First-principles data

Si6As8Se3 [P31m] by r2SCAN+D4, without spin-orbit coupling, averaged at 300 K, over all directions -> average hole effective mass 0.59 m₀
Sr4HfN4 [P-1] by r2SCAN, averaged at 300 K, over all directions -> average hole effective mass 1.96 m₀
Sr2OCl2 [Ibam] by r2SCAN, averaged at 300 K, over all directions -> average hole effective mass 4.87 m₀
trigonal Ca2PbS3 [P-3m1] by r2SCAN+rVV10, averaged at 300 K -> average hole effective mass 0.48 m₀
tetragonal Zr3GeO8 [I-42m] by r2SCAN, averaged at 300 K, over all directions -> average hole effective mass 2.64 m₀
orthorhombic K2SnSi3O9·H2O [P212121] by r2SCAN, averaged at 300 K, over all directions -> average hole effective mass 9.82 m₀
rhombohedral Tl2NiMnO6 [R3] by r2SCAN+U, averaged at 300 K -> average hole effective mass 1.57 m₀
Tl2CoMnO6 [R3] by r2SCAN+U, averaged at 300 K -> average hole effective mass 1.40 m₀
rhombohedral Be2Ni3O8 [R-3m] by r2SCAN+U+rVV10, without spin-orbit coupling, averaged at 300 K, over all directions -> average hole effective mass 5.86 m₀
hexagonal KNbS2 [P63/mmc] by r2SCAN+rVV10, without spin-orbit coupling, averaged at 300 K, over all directions -> average hole effective mass 0.55 m₀
monoclinic Zn3In2F8 [C2/m] by r2SCAN+rVV10, averaged at 300 K -> average hole effective mass 1.67 m₀
monoclinic NaAgGaAlO4 [P21] by r2SCAN+rVV10, averaged at 300 K -> average hole effective mass 4.53 m₀
WSBr [F-43m] by r2SCAN+rVV10, without spin-orbit coupling, averaged at 300 K, over all directions -> average hole effective mass 7.83 m₀
trigonal TiSnO3 [P-31c] by r2SCAN, without spin-orbit coupling, averaged at 300 K, over all directions -> average hole effective mass 0.50 m₀
rhombohedral KYTe2 [R-3m] by r2SCAN, without spin-orbit coupling, averaged at 300 K -> average hole effective mass 0.55 m₀